crystal & symmetry & theory & ΔH$_{f}$ [eV/atom] \\
\hline
Hf$_{6}$CoSe$_{2}$ & P$\bar{6}$2m & PET-OMat-S (machine-learned potential) & -0.56 \\
CoNi6AgAl8 & Cmmm & PET-OMat-S (machine-learned potential) & -0.55 \\